DFT results

cubic NbPt3 in Pm-3m; DFT (r2SCAN); mass density: 17.95 g/cm3; mean nearest-neighbor separation: 2.810 Å; cell length a: 3.974 Å; avg. NN distance at the Pt site (12 neighbors): 2.810 Å
tetragonal SrCd4Ge3 in P4/mmm; DFT (r2SCAN); mass density: 6.620 g/cm3; mean nearest-neighbor separation: 2.806 Å; cell length a: 4.645 Å; unit-cell edge length c: 8.780 Å; avg. NN distance at the Cd site (5 neighbors): 2.889 Å